Simulation summary

HfZrO4 (Pc), Si on Hf's site next to a vacancy of O, polar orthorhombic phase, Hf and Zr in alternate (001) planes, charge +1, spin 1/2, on the O site with 2 Hf and 2 Zr at a mean 2.19 Å, about C1 symmetry, nucleus: O with 2 Zr at 2.03 to 2.18 Å and 1 Hf at 2.09 Å, 3.5 Å from the atom with the most spin; r²SCAN on HSE06 geometries (remark: this charge is never the stable one); quadrupole coupling eQVzz/h of ¹⁷O: 1.70 MHz; net spin on the atom (in its Voronoi cell): 0.030 electrons
Pt4 adsorbed on single-layer 1T-PtSe2, not reacted with the substrate; r²SCAN+rVV10 (remark: this method missed its lab check; rests on an intact structure that is metastable against reacting with the surface); energy of the heaped or upright form less the flat-lying form: -0.70 eV
surface step AlH(CH3)2Cl* + RuCl(CO)3* → Ru(CH3)Cl(CO)3* + AlH(CH3)Cl* on the Al/Ru-terminated (110) face of RuAl; r²SCAN+rVV10//rev-vdW-DF2 (remark: this method puts whole depositions too far uphill; the slab's lower magnetic state isn't used); reaction energy (each species adsorbed separately): -0.62 eV
Ta-on-Hf substitutional defect near the amorphous HfO2/amorphous SiO2 heterointerface, 0.1 Å into the amorphous HfO2 from interface 2, at a site bonded to 7 O, Fermi level at the VBM of amorphous HfO2, against bcc Ta and hcp Hf; DFT-HSE06 (remark: one site in one model; includes a wider rearrangement of the stack; not converged with the cell's size; a hybrid's energy for a metal is a doubtful reference; not checked against measurements); formation energy (charge -2): 12.06 eV; formation energy (charge -3): 16.69 eV; formation energy (charge -4): 22.19 eV